Computed values

We ran DFT-r2SCAN on IrZr$_{5}$ in Cmmm and found that its formation energy from the elements is -0.25 eV atom⁻¹.

Experimentally, PbZrO3 (Pbam) has a density of 8.3 g/cm³. When lead zirconate (PbZrO$_{3}$) in P2$_{1}$/m is calculated with DFT-r2SCAN, the density ρ is 8.226 g/cm³, the mean nearest-neighbour distance is 2.124 Å, the length of lattice vector a is 5.631 Å, the length of lattice vector b is 3.485 Å, the lattice constant c is 7.171 Å and the β (conventional cell) is 96.40 deg.

When VTa$_{2}$HfC$_{2}$ in Pm (with the lattice vectors of TiTa$_{2}$VC$_{2}$) is calculated with r²SCAN-L, the calculated energy gap is 0.00 eV.

We ran DFT-r2SCAN on Nb$_{2}$TaSi$_{2}$ in P4/mbm and found that its length of lattice vector a is 6.708 Å, its lattice constant c is 3.504 Å, its density ρ is 8.907 g/cm³ and its mean nearest-neighbour distance is 2.531 Å.

We ran DFT-HSE06 on GaKGe in P6$_{3}$/mmc and found that its calculated minimum direct energy gap is 0.883 eV and its harmonic average of the effective mass of holes over crystal directions is 0.095 m₀.

When Ti$_{2}$NSb in P6$_{3}$/mmc is calculated with MS2, the DOS near E$_{F}$ (about ±0.2 eV) is 0.505 states/eV per atom.

We ran PBEsol+DMFT on Mn$_{2}$TaZr in Cmmm and found that its largest persistent d-electron local moment in the paramagnet is 0.320 μ_B, its largest instantaneous d-shell moment m$_{inst}$ is 1.873 μ_B and its quasi-particle mass in units of the bare band mass is 1.382.

We ran AM05 on Ga$_{2}$Ni$_{3}$Mn in P$\bar{3}$m1 (biaxial ε$_{∥}$ = -1.5%, (0001) plane) and found that its DOS near E$_{F}$ (about ±0.2 eV) is 0.588 states/eV per atom, its spin polarization P close to the Fermi level is -23.44 % and its maximum site-projected spin moment is 3.277 μ_B.

We ran DFT-HSE06 on ZrSiC$_{2}$ in P3m1 (at p = 10 GPa) and found that its calculated minimum direct energy gap is 1.334 eV.

When magnesium indium oxide (MgIn$_{2}$O$_{4}$) in Cmcm is calculated with DFT-HSE06, the atomic volume is 11.6 Å³/atom.

We ran DFT-r2SCAN on HfSc$_{2}$N in Immm (ε$_{biax}$ = +2.4% in the (001) plane, all other strains zero) and found that its mean nearest-neighbour distance is 2.253 Å, its smallest first-neighbour distance of nitrogen is 2.242 Å and its d$_{max}$ from N to its first coordination shell is 2.264 Å.

We ran DFT (LDA) on Co4Sb3AsS4 in P1 and found that its mixing energy relative to CoAsS and CoSbS in the Pca21 structure is 18.67 meV atom⁻¹.

We ran DFT-PBEsol on LaCaSe$_{2}$ in P4/mmm and found that its formation energy from the elements is -2.00 eV atom⁻¹.

When InGa3Al4P8 in R3m is calculated with DFT-PBEsol (remark: without LO-TO splitting), the highest phonon wavenumber at q = 0 (without LO–TO splitting) is 469 cm⁻¹.

When FeCrW$_{2}$ in Fm$\bar{3}$m (with the lattice vectors of Ta$_{2}$CrFe) is calculated with DFT-r2SCAN (remark: without LO-TO splitting), the highest phonon wavenumber at q = 0 (without LO–TO splitting) is 265 cm⁻¹.

When AlMoTi$_{2}$ in P4/mmm is calculated with DFT-r2SCAN, the bulk modulus B is 145 GPa.

When AgTa$_{3}$ in Pm$\bar{3}$n is calculated with PET-OMAD-S (machine-learned potential), the atomic volume is 17.3 Å³/atom.

We ran DFT (LDA) on PdRuSi in F$\bar{4}$3m and found that its formation energy from the elements is -0.44 eV atom⁻¹.

We ran DFT-r2SCAN on MnCrTa$_{2}$ in P4/mmm and found that its lowest optical-branch frequency at the BZ center (negative for an imaginary mode) is 97.63 cm⁻¹.

When CoRhSi4 in P4/mmm is calculated with PET-OMAD-S (machine-learned potential) (remark: doubtful: the cell and its end members may not have kept one structure), the mixing energy relative to CoSi$_{2}$ and RhSi$_{2}$ in the Fm$\bar{3}$m structure is -2.132 meV atom⁻¹.

When Si$_{5}$C$_{4}$Ge in I$\bar{4}$m2 is calculated with DFT-r2SCAN, the lowest optical-branch frequency at the BZ center (negative for an imaginary mode) is 119.0 cm⁻¹.

When Bi$_{2}$CaSrO$_{6}$ in R3 is calculated with DFT-PBEsol, the atomic volume is 15.1 Å³/atom.

We ran DFT-HSE06 on LaY2NC2 in P-3m1 (remark: without LO-TO splitting) and found that its highest phonon wavenumber at q = 0 (without LO–TO splitting) is 481 cm⁻¹.

When Mg2Pt3Si in R-3m is calculated with SevenNet-l3i5 (machine-learned potential), the formation energy from the elements is -0.87 eV atom⁻¹.

When hcp Ir in P63/mmc is calculated with GFN1-xTB (tight binding) (remark: without LO-TO splitting), the highest phonon wavenumber at q = 0 (without LO–TO splitting) is 103 cm⁻¹.

We ran DFT (LDA) on La$_{2}$AsTe in P4/mmm and found that its formation energy from the elements is -1.58 eV atom⁻¹.

We ran DFT-HSE06 on Y$_{2}$La$_{2}$O$_{4}$TeSe in Amm2 (biaxial ε$_{∥}$ = -1%, (001) plane) and found that its calculated energy gap is 2.88 eV.

We ran vdW-DF3-opt1 on niobium digermanide (NbGe$_{2}$) in P6$_{2}$22 and found that its atomic volume is 16.0 Å³/atom.

We ran DFT-r2SCAN on ZnAgAuPt in P4mm and found that its room-temperature resistivity is 4.2 μΩ cm.

We ran DD-RSH-CAM on BaAlGaO4 in Cc and found that its calculated energy gap is 7.33 eV.

When Al$_{6}$As$_{5}$N in P31m is calculated with optB86b-vdW (remark: doubtful: it includes the strain energy of another functional's geometry), the formation energy from the elements is -0.57 eV atom⁻¹.

We ran DFT-r2SCAN on ZrSrSi$_{2}$O$_{7}$ in C2 (biaxial ε$_{∥}$ = -1%, (001) plane) and found that its lowest optical-branch frequency at the BZ center (negative for an imaginary mode) is 60.41 cm⁻¹, its one-third of the trace of the high-frequency dielectric tensor is 3.193 and its isotropically averaged refractive index n(λ → ∞) is 1.787.